Si(111), with one OH on each top Si atom, ordered monolayer of the silanetriol C10H7F17O3Si (O-H* + R-Si(OH)3 → O-Si(OH)2R* + H2O, R = 1H,1H,2H,2H-perfluorodecyl), 2.23 molecules per nm², 2 per cell; r2SCAN+rVV10 on rev-vdW-DF2 geometries (remark: not checked against measurements; the silanes aren't cross-linked); reaction energy per molecule (from the uncoated surface and the gas, negative if favourable) -1.78 eV
wurtzite GaN, complex formed by a Ga self-interstitial and a P atom occupying a N lattice site, net spin 0 μB at charge +3 and 1 μB at charge +2, in a metastable form at charge +2; DD-r2SCAN (remark: one charge is never the lowest (negative U)); mass-weighted displacement ΔQ between the charge states (+3/+2) 2.07 amu^½ Å; largest displacement of an atom between the charge states (+3/+2) 0.18 Å
CN4Si2 (Aea2), Ag atom occupying a Si lattice site; HSE (remark: less sure for a partly filled d or f shell; the host's gap may be too narrow); transition level above valence band (+2/+1) 0.72 eV; transition level below conduction band (+2/+1) 5.06 eV; transition level above valence band (+1/-1) 1.85 eV; transition level below conduction band (+1/-1) 3.94 eV; transition level above valence band (-1/-2) 2.14 eV; transition level below conduction band (-1/-2) 3.64 eV
a-GaZnO (Ga:Zn = 5:1), Ga atom (bonded to 4 O; 2.54 Å from the defect) at interstitial H (charge +1; as a hydroxyl; nearest metals Ga at 2.4 Å, Ga at 2.5 Å, Ga at 2.5 Å, Zn at 3.0 Å and Ga at 3.1 Å); r²SCAN (remark: such values missed their lab check; a learned potential made the glass); quadrupole coupling C_Q of ⁷¹Ga 24.0 MHz; field-gradient asymmetry η 0.45
hydroxylated (101) face of α-cristobalite SiO2 with 4.9 OH nm⁻² present as single silanols, band of the Hf-Cl stretch of Cl bonded to Hf (the higher in wavenumber of 2 such; one mode per cell) at the reacting site after the step Ta-O-H* + HfCl4 → Ta-O-HfCl3* + HCl (earlier: TaCl5 binds at O-H and loses Cl as HCl, then H2O replaces the grafted group's Cl with OH, releasing HCl (four times)), 1.6 nm² cell; r2SCAN+rVV10 (remark: such values missed their lab check in r2SCAN+rVV10; the product may have lower forms; less sure, as it couples to atoms that were held); harmonic wavenumber 383 cm-1; harmonic wavenumber with D in place of H 380 cm-1
surface reaction HCl* + O* → OH* + Cl* on the Ni(111) surface; harmonic transition-state theory on optB88-vdW//rev-vdW-DF2 (remark: the same calculation in rev-vdW-DF2 missed its lab check on barriers; the path may rise further; only an estimate, as no saddle converged); log10 of the forward rate constant in s⁻¹ (200 °C, per site at unit coverages) 11.8; log10 of the forward rate constant in s⁻¹ (300 °C, per site at unit coverages) 11.7; log10 of the forward rate constant in s⁻¹ (400 °C, per site at unit coverages) 11.6; log10 of the backward rate constant in s⁻¹ (300 °C, per site at unit coverages) 1.8
decomposition of surface-bound Si2H6 to 2 surface-bound SiH3 fragments on silicon/titanium-terminated Ti5Si3(0001); harmonic transition-state theory on r2SCAN+rVV10//rev-vdW-DF2 (remark: the same calculation in rev-vdW-DF2 missed its lab check on barriers; run without spin, with rev-vdW-DF2's change with spin added; the program warned about an electronic state; it probably has a faster way to split; no saddle, as the path falls straight to the products); log10 of the forward rate constant in s⁻¹ (200 °C) 11.5; log10 of the forward rate constant in s⁻¹ (300 °C) 11.5; log10 of the forward rate constant in s⁻¹ (400 °C) 11.4; log10 of the backward rate constant in s⁻¹ (300 °C, per site at unit coverages) -3.3; log10 of the reaction probability per collision from the gas (300 °C) 0.0
a-InZnO (In:Zn = 1:5), Zn atom (bonded to 5 O; to 4 O without the defect; 3.75 Å from the defect) at interstitial H (charge -1; as H on metal; nearest metals Zn at 1.7 Å, Zn at 1.7 Å, Zn at 1.7 Å, Zn at 3.3 Å and Zn at 3.4 Å); LAK on r2SCAN geometries (remark: such values missed their lab check; a learned potential made the glass; usually not the lowest form at this charge); quadrupole coupling C_Q of ⁶⁷Zn 19.2 MHz
hydroxylated α-Al2O3(0001) surface with 15.3 bridging OH groups per nm², band of the Hf-O stretch of O bonded to two Al and Hf (mixed with the Al-O stretch of O bonded to two Al and Hf; one mode per cell) at the reacting site after the step O-H* + HfBr4 → O-HfBr3* + HBr, 1.4 nm² cell; r2SCAN+rVV10 (remark: the product may have lower forms); mean length of the stretching bonds 1.969 Å; Cartesian force constant between the bond's two atoms (along the bond) 15.2 eV/Å²; share of the named motion in the band 50 %
hydroxylated monoclinic HfO2(001), with 7.6 bridging OH per nm², surface O atom (bonded to H and 2 Hf; donating an H bond to O; 0.3 Å below the adsorbate-free surface's top heavy atom) beside the adsorbed product of the step O-H* + (O)2HfCl2* → (O)3HfCl* + HCl (earlier: HfCl4 binds at O-H and loses Cl as HCl, then the grafted group loses Cl as HCl to another O-H), coverage 0.95 per nm²; r2SCAN+rVV10 (remark: the product may have lower forms); bond length O-H 1.00 Å; shortest bond length O-Hf 2.10 Å; longest bond length O-Hf 2.15 Å; hydrogen-bond length from H to its acceptor (donated to O) 1.61 Å
In_Hf near the a-HfO2/a-InGaZn4O7 interface, 1.1 Å into the amorphous HfO2 from interface 2, at a site bonded to 6 O; TASK (remark: one site in one model; shallow levels aren't counted); stable charge with the Fermi level at the VBM of amorphous InGaZn4O7 1 e; stable charge with the Fermi level at the CBM of amorphous InGaZn4O7 -1 e
cubic BAs (F-43m), interstitial H, charge -1, C3v symmetry, local vibrational mode: the highest of 4, mainly a stretch of B-H; HSE06 at r2SCAN's lattice; harmonic wavenumber (64-site cell, one k-point) 2416 cm-1
WOCl4* dissociation to WOCl3* + Cl* over Cl-precovered (6.4 nm⁻²), Si-terminated tetragonal WSi2(112), 1.24 nm² cell; harmonic transition-state theory on RPBE//rev-vdW-DF2 (remark: the layer has a lower arrangement that the search missed; the surface itself rearranges; may include a further rebuilding of the surface; any barrier to entering the layer is left out; only an estimate, as no saddle converged; may be too fast, as any rise to the separated fragments isn't counted); log10 of the reaction probability per collision from the gas (300 °C, if the layer doesn't block it) -18.0
hexagonal La2O3, complex formed by an Y atom occupying a La lattice site and a Hf atom occupying a La lattice site, in its lowest form at each charge; r²SCAN (remark: not checked against measurements); relaxation volume (charge -1, Fermi level at the valence band top) -3.3 Å³; relaxation volume (charge -1, Fermi level at the conduction band bottom) -3.6 Å³; slope of the formation energy with tensile biaxial strain in the (001) plane (charge -1, Fermi level at the valence band top) 103 meV/%; slope of the formation energy with tensile strain under uniaxial stress along [100] (charge -1, Fermi level at the valence band top, minimum over orientations) -24 meV/%; slope of the formation energy with tensile strain under uniaxial stress along [100] (charge -1, Fermi level at the valence band top, maximum over orientations) 43 meV/%
TaH2Cp2 adsorbed on N-terminated ε-TaN(10-11); rev-vdW-DF2 (remark: an adsorbate's ring lies on the surface, and has nearly left its metal); shortest bond from adsorbate Ta to surface N 2.15 Å; shortest bond from adsorbate Ta to surface Ta 2.92 Å; shortest bond from adsorbate C to surface Ta 2.23 Å; shortest bond from adsorbate H to surface Ta 1.86 Å; longest Ta-C bond length within the adsorbate 2.72 Å; longest Ta-H bond length within the adsorbate 2.02 Å
gaseous Ru(PhEt)(chd), name: (1,3-cyclohexadiene)(ethylbenzene)ruthenium; G0W0@ωB97X-D3(BJ)//ωB97X-D3(BJ) (remark: not checked against measurements); binding energy of occupied level 25 (counted from the highest, with levels of like energy grouped) 20.8 eV; binding energy of occupied level 26 (counted from the highest, with levels of like energy grouped) 22.3 eV; binding energy of occupied level 27 (counted from the highest, with levels of like energy grouped) 23.2 eV; binding energy of occupied level 28 (counted from the highest, with levels of like energy grouped) 23.9 eV; binding energy of occupied level 29 (counted from the highest, with levels of like energy grouped) 25.2 eV; binding energy of occupied level 30 (counted from the highest, with levels of like energy grouped) 26.8 eV
Si3H8 coadsorbed with a pre-existing acetylacetonate adlayer (1.9 acac per nm²) on a Ni/Si-terminated NiSi(111) slab, 1.54 nm² cell, acac: acetylacetonate; RPBE//rev-vdW-DF2 (remark: the same calculation in rev-vdW-DF2 missed its lab check on clean surfaces; an adsorbed state may be short-lived); adsorption energy (negative if bound) 0.50 eV
hafnon (HfO4Si), complex formed by a H interstitial defect and a P atom occupying a Si lattice site, charge -1, spin 1/2, about C1 symmetry, nucleus: Si with 4 O at 1.63 to 1.64 Å, 3.32 Å from the atom with the most spin; r2SCAN on HSE06 geometries (remark: this charge is never the stable one); net spin on the atom (in its Voronoi cell) 0.018 electrons
SiGe:Se (F-43m, N_Se = 3.7×10²⁰ cm⁻³, 1.56% of Si sites), ordered alloy, periodic array of neutral dopants, at the undoped r2SCAN lattice, site symmetry -43m, no spin-orbit coupling; TASK on r2SCAN geometries (remark: not checked against measurements; its carriers are neither clearly free nor bound); energy of the conduction valley at L relative to the band edge (undoped host) 0.541 eV
shorted thin-film capacitor of wurtzite-structured AlN(0001) with O-terminated RuO2(101) as top and bottom electrodes, 8 cation planes thick, rutile RuO2 strained to fit the film, single domain, polarized from bottom to top, with one N vacancy in the outermost layer at the top interface, one per 50 Å², neutral cell; PBEsol on r2SCAN+rVV10 geometries (remark: not checked against measurements; an electrode reconstructed); vacancy formation energy (relative to N2 at 0 K, uncorrected) 3.82 eV
atomic O on Cp-precovered Ir(211) (1.6 Cp/nm²), 1.82 nm² cell; RPBE//rev-vdW-DF2 (remark: the same calculation in rev-vdW-DF2 missed its lab check on clean surfaces); formation energy (against H2O(g) and H2(g)) 0.11 eV
Bi_5 cluster adsorbed on Al(111), unreacted with the surface; RPBE (remark: the same calculation in r2SCAN+rVV10 missed its lab check); energy of the heaped or upright form less the flat-lying form 0.42 eV
cleavage of the Si–O bond by aqueous F⁻ in the SiF3-OSi(OH)3 cluster model of SiO2, 2 further explicit waters, etchant at 1 mol/L, associative path; PBE0-D3(BJ)/SMD//B3LYP-D4 (remark: this method missed its lab check); Gibbs energy of the reactant complex relative to the separated reactants (25 °C) -4.1 kJ/mol; Gibbs energy of the first intermediate relative to the separated reactants (adduct, 25 °C) -48.0 kJ/mol; Gibbs energy of the second transition state relative to the separated reactants (Si-O forms, 25 °C) -22.2 kJ/mol; Gibbs energy of the second intermediate relative to the separated reactants (adduct, 25 °C) -32.2 kJ/mol; Gibbs energy of the third transition state relative to the separated reactants (2 H transfers, 25 °C) 0.8 kJ/mol; Gibbs energy of the third intermediate relative to the separated reactants (adduct, 25 °C) -13.1 kJ/mol
the gas-phase insertion Sn(CH3)4 + GeH2 → Sn(GeH2CH3)(CH3)3; r2SCAN-D4//ωB97X-D3(BJ) (remark: the same calculation in ωB97M-V missed its lab check on activation energies); activation enthalpy at 298 K (from separated reactants, singlet path) -17.7 kJ/mol
(110) SrTiO3/CaTiO3 perovskite SL, 2 and 2 cation planes in turn, stress-free, space group P-1, pseudocubic axes a ≤ b, single domain at 0 K and fixed strain; DFT-LDA (remark: the same calculation in r2SCAN+rVV10 missed its lab check; functionals disagree over twofold along one direction; omits the quantum motion that keeps real SrTiO3 non-polar); mean static permittivity 261; static permittivity normal to the layers 259; static permittivity along a 237; static permittivity along b 254; static permittivity along c 290
reaction Rh(C2H4)2(acac)(g) + 16 H2O(g) → Rh(s) + 9 CO2(g) + 47/2 H2(g), acac: acetylacetonate; ωB97M(2) with measured sublimation enthalpies (remark: the same calculation in ωB97M-V missed its lab check); reaction enthalpy at 298 K 6.09 eV
CaMgSi2O6 (amorphous), one triplet O2 molecule, at one cell's lowest site, centred 1.71 Å from the nearest atom of the undisturbed glass, closest contact O to Ca 2.46 Å; r2SCAN on r2SCAN+rVV10 geometries (remark: not checked against measurements; a learned potential made the glass; bonds of the glass change; the search can miss sites where the gas takes an electron or reacts); solution energy (from the free gas, negative if bound) 0.64 eV
a-InGaO (In:Ga = 1:5), O atom (bonded to 3 Ga at 1.88 to 1.92 Å), defect-free, quenched sample 7; LAK on r2SCAN geometries (remark: such values missed their lab check; a learned potential made the glass); quadrupole coupling C_Q of ¹⁷O 3.19 MHz
Ti-doped α-Ga2O3 (R-3c) with 6.25% of the Ga sites substituted (2.6×10²¹ cm⁻³), periodic array of neutral dopants, at the undoped r2SCAN lattice, site symmetry 1, no spin-orbit coupling; TASK on r2SCAN geometries (remark: not checked against measurements; another form is close in energy, and other methods may prefer it); mean energy of the lowest minority-spin Ti d level in the conduction band (above the valence band edge) 6.15 eV; bottom of the lowest minority-spin Ti d level in the conduction band (above the valence band edge) 5.99 eV; top of the lowest minority-spin Ti d level in the conduction band (above the valence band edge) 6.30 eV; filling of the lowest minority-spin Ti d level in the conduction band 0.0 %; share on Ti of the lowest minority-spin Ti d level in the conduction band 79 %
TiN(001)/a-SiO2/TiN(001) stack with 1.7 extra O atoms per nm², Ti atom (bonded to 5 N at 2.11 to 2.16 Å and 1 Si at 2.78 Å; 1.9 Å from the defect's centre; in the electrode's outer plane) at an O vacancy (1.9 Å into the amorphous SiO2 from the electrode's outer plane) in a stack; LAK ΔSCF on r2SCAN geometries (remark: atoms' shifts narrowly missed their lab check; one small model of the interface); core-level Ti 2p3/2 binding energy (from the Fermi level, calibrated to one measured line) 455.33 eV; core-level Ti 2p binding-energy shift (relative to the mean line inside the electrode without the defect) 0.36 eV
Ta(CH3O)2Cl3 + CH3OH → Ta(CH3O)3Cl2 + HCl (gas-phase protonolysis); r2SCAN-D4//ωB97X-D3(BJ) (remark: the same calculation in ωB97M-V missed its lab check on transition metals' reaction enthalpies); reaction enthalpy at 298 K -3.8 kJ/mol
MgZn3Se4 (P-43m), B on Zn's site, an ordered alloy; r2SCAN with HSE06 band edges (remark: a charge may not be stable; the host's gap may be too narrow; this method missed its lab check); transition level above valence band (+1/-1) 2.60 eV; transition level below conduction band (+1/-1) 0.04 eV